crystal, case, theory, remark, saddle-point energy with respect to the gaseous reactant [eV]
HCHO* dissociation to CH2* + O* on CH2CHCH2/Ru(0001) with 2.9 CH2CHCH2 species/nm², 1.02 nm² of surface per periodic cell, rev-vdW-DF2, this method missed its lab check on clean surfaces' barriers; any barrier to entering the layer is left out, -0.56
dissociation of adsorbed BH3 to adsorbed BH2 and H on Mo(110) with 2.3 preadsorbed acetylacetonate ligands per nm², "1.75 nm² cell, acac: acetylacetonate", rev-vdW-DF2, "this method missed its lab check on clean surfaces' barriers; the layer has a lower arrangement that the search missed; the barrier may be too high, as the path starts above the reactants' lowest state; any barrier to entering the layer is left out", -2.47